Q: What does r²SCAN+SOC give for L21 NbRu2Al?
A: The near-Fermi-level density of states (DOS, window half-width ≈ 0.4 eV) is 0.075 states/eV per atom.

Q: What does r2SCAN give for Ti3WFe2 (space group P4/mmm, tetragonal)?
A: The near-Fermi-level density of states (DOS, window half-width ≈ 0.4 eV) is 0.585 states/eV per atom.

Q: What does LDA give for a Cl_{Se} center (site 5 of 5) in Hf3TiSe5Te3 (space group P3m1, trigonal) (20% Cl)?
A: The near-Fermi-level density of states (DOS, window half-width ≈ 0.4 eV) is 0.420 states/eV per atom.

Q: What does HSEsol give for Mo4Cr5 (space group I4/mmm, tetragonal)?
A: The near-Fermi-level density of states (DOS, window half-width ≈ 0.4 eV) is 0.485 states/eV per atom.

Q: What does LDA give for a neutral Bi_{Te} center (site 1 of 2) in Y4BiTe3 (space group I4/mmm, tetragonal) (40-atom cell) (remark: doubtful: the average over energy may be far from the value at the Fermi level itself, and can even change the other way)?
A: The near-Fermi-level density of states (DOS, window half-width ≈ 0.4 eV) is 0.527 states/eV per atom.

Task: estimate the r²SCAN+D3(BJ) result for a neutral B interstitial in La2Pd2Au3 (space group C2/m) (28-atom cell).
Answer: near-Fermi-level density of states (DOS, window half-width ≈ 0.4 eV) 0.484 states/eV per atom

Q: What does TM give for MoWPt4 (space group C2/m)?
A: The near-Fermi-level density of states (DOS, window half-width ≈ 0.4 eV) is 0.556 states/eV per atom.

Task: estimate the SG4 result for Zn3Ga2Ge3N8 (space group Cmm2, orthorhombic).
Answer: near-Fermi-level density of states (DOS, window half-width ≈ 0.4 eV) 0.042 states/eV per atom

Task: estimate the HISS result for a Ta_{Cd} center in rock salt cadmium monoxide (1 in 16).
Answer: near-Fermi-level density of states (DOS, window half-width ≈ 0.4 eV) 0.072 states/eV per atom

Task: estimate the PBEsol+SOC result for Hf2Ir (space group I4/mcm, tetragonal).
Answer: near-Fermi-level density of states (DOS, window half-width ≈ 0.4 eV) 0.956 states/eV per atom

Q: What does LDA give for SrMg5In6 (space group Cmmm, orthorhombic)?
A: The near-Fermi-level density of states (DOS, window half-width ≈ 0.4 eV) is 0.408 states/eV per atom.

Q: What does r²SCAN+rVV10+SOC give for ZrAgZn2 (space group Cmcm, orthorhombic)?
A: The near-Fermi-level density of states (DOS, window half-width ≈ 0.4 eV) is 0.474 states/eV per atom.

Task: estimate the mBEEF result for IrInO4 (space group P21/c, monoclinic).
Answer: near-Fermi-level density of states (DOS, window half-width ≈ 0.4 eV) 0.493 states/eV per atom

Task: estimate the TM result for a neutral N vacancy (next to 5 Ti and 1 V) in Ti3VC2N2 (space group Cm) (32-atom cell).
Answer: near-Fermi-level density of states (DOS, window half-width ≈ 0.4 eV) 0.412 states/eV per atom

Q: What does r²SCAN+rVV10 give for S substituting for O in WTlOBr4 (space group P-1) (1 in 4)?
A: The near-Fermi-level density of states (DOS, window half-width ≈ 0.4 eV) is 0.457 states/eV per atom.

Task: estimate the r2SCAN result for a neutral Ti_{Al} center in Ti6Al2N (space group P-3m1, trigonal) (27-atom cell).
Answer: near-Fermi-level density of states (DOS, window half-width ≈ 0.4 eV) 0.903 states/eV per atom

Task: estimate the r2SCAN result for a neutral Al_{Fe} center (14-fold site) in Fe10GaAl5 (space group C2, monoclinic) (32-atom cell).
Answer: near-Fermi-level density of states (DOS, window half-width ≈ 0.4 eV) 0.582 states/eV per atom, spin polarization near the Fermi level -47.48 %, total spin magnetic moment of the cell 41.75 μB and maximum site-projected spin moment 2.633 μB

Q: What does PBEsol give for a neutral V_{Ta} center (site 2 of 3) in Ta5NbC6 (space group P-3m1, trigonal) (48-atom cell)?
A: The near-Fermi-level density of states (DOS, window half-width ≈ 0.4 eV) is 0.303 states/eV per atom.

Q: What does r2SCAN give for La4Co2Zn2Cd (space group P2/m, monoclinic)?
A: The near-Fermi-level density of states (DOS, window half-width ≈ 0.4 eV) is 0.823 states/eV per atom.

Task: estimate the MS-PBEl result for a Bi_{Sn} center (site 2 of 4) in Sn2S3Te (space group Pm, monoclinic) (1 in 8).
Answer: near-Fermi-level density of states (DOS, window half-width ≈ 0.4 eV) 0.200 states/eV per atom

Q: What does HISS give for a S_{Se} center (site 5 of 5) in SnPt4Se10 (space group P-3m1, trigonal) (10% S)?
A: The near-Fermi-level density of states (DOS, window half-width ≈ 0.4 eV) is 0.048 states/eV per atom.

Task: estimate the rVV10 result for a Ge_{Bi} center (site 2 of 2) in CuBi4Te7 (space group P-3m1, trigonal) (1 in 12).
Answer: near-Fermi-level density of states (DOS, window half-width ≈ 0.4 eV) 0.548 states/eV per atom

Task: estimate the PBEsol result for a neutral V_{P} center (site 2 of 2) in zirconium monophosphide (space group R3m, rhombohedral) (28-atom cell).
Answer: near-Fermi-level density of states (DOS, window half-width ≈ 0.4 eV) 0.381 states/eV per atom

Q: What does r2SCAN give for a neutral V_{Y} center (next to 12 Ni, 1 Pt and 3 Y) in Y3PtNi8 (space group Cm, monoclinic) (36-atom cell)?
A: The near-Fermi-level density of states (DOS, window half-width ≈ 0.4 eV) is 1.069 states/eV per atom.